Within MS0, Re₂MoS₄Se₂ in P6̄m2, No. 187 is found to have a net magnetic moment of 0.06 μB/atom.